Computed values

compound & space group & method & static relative permittivity \\
\hline
In$_{3}$O$_{3}$N & #166 & DFT-r2SCAN & 12.6 \\
Cd$_{4}$SeS$_{3}$ & #160 & r²SCAN and r²SCAN+rVV10 & 9.2 \\
LaAu$_{3}$Sc$_{4}$O$_{12}$ & #204 & DFT-r2SCAN & 18.7 \\
BiNb$_{3}$(PO$_{4}$)$_{6}$ & #146 & DFT-r2SCAN & 11.9 \\
GaAlF6 & R-3 & DFT-r2SCAN & 5.4 \\
Ca5CuO6 & C2/m & r²SCAN and HSE06 & 22.5 \\
CaV$_{4}$O$_{10}$ & #25 & r²SCAN+U and HSE06 & 12.1 \\
ZnGaON & Pmc21 & DFT-r2SCAN & 10.4 \\
BaSbO$_{2}$Cl & #63 & DFT-r2SCAN & 10.4 \\
Bi$_{2}$CuScS$_{5}$ & #36 & DFT-r2SCAN & 23.3 \\
Y2GeMoO8 & I-4 & DFT-r2SCAN & 15.6 \\
La$_{2}$WN$_{4}$ & #70 & DFT-r2SCAN & 20.9 \\
BaY$_{4}$Si$_{5}$O$_{17}$ & #11 & DFT-r2SCAN & 9.7 \\
CuTeF$_{6}$ & #2 & r²SCAN and HSE06 & 13.1 \\
Zr$_{2}$Pt$_{2}$InSb & #122 & DFT-r2SCAN & 20.5 \\
KBPO4F & Cc & DFT-r2SCAN & 5.2 \\